Simulation summary

| compound | symmetry | case | theory | calculated direct gap Eg,dir [eV] |
|---|---|---|---|---|
| ScZrTaO6 | P4_2nm | -1.2% biaxial strain in the (001) plane | B1WC | 4.904 |